Simulation summary

Calculations on PbGeSe2 (I41/amd) with DFT-LDA yield an atomic volume of 24.2 Å³/atom.